Calculated properties

[PBEsol on HSE06 geometries] m-hafnium oxide, O-Zr pair (Oᵢ–Zr_Hf), charge -1, spin 1/2, about C1 symmetry, nucleus: Hf with 7 O at 2.05 to 2.24 Å, 3.18 Å from the atom with the most spin (remark: this charge is never the stable one; the isotropic part lacks core polarization): isotropic ¹⁷⁷Hf hyperfine coupling a = -9.63 MHz, axial ¹⁷⁷Hf hyperfine coupling b (A∥ = a + 2b) = -0.32 MHz